Computed values

Calculations on MgMnSe2 in Pnnm with r2SCAN yield an average volume per atom of 20 Å3/atom.
With r2SCAN+U, we obtain for CoMnO2 in Pmn21, No. 31 a crystal density of 4.59 g cm⁻³ and a decomposition energy (negative if stable) of 56 meV atom⁻¹.
With PBE, we obtain for Ti5B6H6 in P-6m2, No. 187 a shear modulus of elasticity of 149 GPa and an elastic modulus (E) of 352 GPa.
Calculations on HgAl2Te4 in I-4 with rev-vdW-DF2 yield a theoretical energy gap of 1.1 eV.